Task: estimate the r2SCAN+rVV10 result for the reaction EtI → C2H4* + I* + H* (in which further bonds part too; EtI = iodoethane) on clean (110) surface of tungsten (1.13 nm² periodic slab model) (remark: a structure isn't fully relaxed).
Answer: Bader charge of the reacting W atom at the transition state 0.06 e, Bader charge of the reacting C atom at the transition state -0.10 e and Bader charge of the reacting I atom at the transition state -0.30 e